Computed values

Calculations on Zn4Si3GeO12 (P-1, #2) with hybrid DFT (HSE06) yield a calculated direct gap Eg,dir of 5.296 eV.